Calculations on NaHgSbS4 in I-4, tetragonal with mTASK (remark: doubtful) yield a hole conductivity effective mass (directional harmonic mean) of 2.493 mₑ.

Calculations on GaB2P3 in P3m1, trigonal ((0001) in-plane biaxial strain of +1.6%) with PBEsol (remark: doubtful: the gap is so narrow that the bands may be crossed or inverted) yield a theoretical VBM–CBM gap of 0.14 eV.

With PET-OMAD-S (machine-learned potential), we obtain for TiSiC2 in R3m, rhombohedral (remark: without LO-TO splitting) a highest phonon wavenumber at q = 0 (without LO–TO splitting) of 745 1/cm.

With evGW0@r2SCAN, we obtain for IrSF in P3m1 (at 4 GPa) a theoretical VBM–CBM gap of 2.37 eV.

With HSE06, we obtain for InAl4P4Sb in R3m, rhombohedral (under uniaxial strain of -1.5% in the [11-20] direction) a theoretical VBM–CBM gap of 0.73 eV.

With MACE-MPA-0 (machine-learned potential), we obtain for Y6InBiC2 in Fm-3m, cubic a volume of 23.5 Å^3/atom.

Calculations on BaCdOSe in P6_3mc, hexagonal ((0001) in-plane biaxial strain of +1.5%) with r2SCAN yield an E_strained − E_unstrained of 3.377 meV atom⁻¹ and an average in-plane stress (tensile positive) of 1.399 GPa.

Calculations on Cs3SbS3 in R3m, rhombohedral with HSE06 yield a theoretical VBM–CBM gap of 3.38 eV.

With MS-B86bl, we obtain for LaYPt2 in Amm2, orthorhombic a near-Fermi-level density of states (DOS, window half-width ≈ 0.2 eV) of 0.660 states/eV per atom and a ⟨v_F⟩ of 4.752 10⁵ m/s.

With HISS, we obtain for LaAuAs in P6_3/mmc, hexagonal a theoretical VBM–CBM gap of 0.00 eV.

As measured, LiCoO2 (R-3m) has a = 2.817, c = 14.059 Å (powder) and a density of 5.1 g/cm³. With r2SCAN, we obtain for O3-LiCoO2 a unit-cell parameter a of 2.809 angstrom, a cell length c of 13.94 angstrom, a density of 5.117 g/cm³, a mean distance to the closest neighbouring atom of 1.956 angstrom, a minimum first-shell coordination distance d_min of Co of 1.914 angstrom and a maximum first-shell Co–neighbour separation r_max of 1.914 angstrom.

Calculations on SnSi5 in Imm2 with AFQMC yield an atomisation energy per atom of 4.471 eV atom⁻¹.

With PBEsol, we obtain for MgTlO6Cl in P312, trigonal a lowest zone-centre optic mode frequency (negative when imaginary) of 47.21 1/cm.

With r2SCAN, we obtain for PbBe3TeSSe2 in Cm, monoclinic (remark: without LO-TO splitting) a highest phonon wavenumber at q = 0 (without LO–TO splitting) of 492 1/cm.

With r2SCAN, we obtain for AgGeNS in C2/c (remark: doubtful) a hole conductivity effective mass (directional harmonic mean) of 2.132 mₑ.

Calculations on Al3NAs2 in I-4m2 (+3% biaxial strain in the (001) plane) with PET-MAD-S 1.6+D3(BJ) (machine-learned potential) yield an E_strained − E_unstrained of 13.58 meV atom⁻¹ and an average in-plane stress (tensile positive) of 3.950 GPa.

Calculations on LaPtI in P-3m1, trigonal ((0001) plane strained biaxially by +2.25%, remaining dimensions unchanged) with rVV10 (remark: without LO-TO splitting) yield a highest phonon wavenumber at q = 0 (without LO–TO splitting) of 155 1/cm.

Calculations on SiSTe in R-3m, rhombohedral with HSE06+D3(BJ) yield a near-Fermi-level density of states (DOS, window half-width ≈ 0.2 eV) of 0.252 states/eV per atom, a Voigt–Reuss–Hill shear modulus of 14.22 GPa, an E_Hill of 38.59 GPa, a second-order elastic constant C11 of 104.4 GPa, a second-order elastic constant C12 of 87.41 GPa and a second-order elastic constant C13 of 12.86 GPa.

With PET-OMat-S (machine-learned potential), we obtain for CaPdCuP2 in I-4m2 a second-order elastic constant C44 of 52.48 GPa, a ν (Hill average) of 0.308, a longitudinal sound velocity v_l (polycrystalline) of 5.341 km/s, a polycrystalline shear wave velocity of 2.811 km/s and a Debye temperature from elastic wave velocities of 368.6 K.

Calculations on CsRbKNaS2 in Pmm2, orthorhombic with r2SCAN yield a volume of 32.3 Å^3/atom.

With MS-B86bl, we obtain for HfNi2Si2 in I4/mmm, tetragonal (under uniaxial strain of +1% in the [001] direction) a volume of 13.4 Å^3/atom.

Calculations on Ca4PAsBr2 in P2/m with PBEsol yield an E_f of -1.63 eV atom⁻¹.

With HSE06, we obtain for TaPt in P4/mmm, tetragonal a near-Fermi-level density of states (DOS, window half-width ≈ 0.2 eV) of 0.364 states/eV per atom and a ⟨v_F⟩ of 8.999 10⁵ m/s.

With r2SCAN, we obtain for Mg6ZrO8 in Fm-3m, cubic a lowest zone-centre optic mode frequency (negative when imaginary) of 159.9 1/cm, a direction-averaged optical dielectric constant of 3.194, a long-wavelength index of refraction (isotropic average) of 1.787 and a double refraction (n_e − n_o) of 0.000.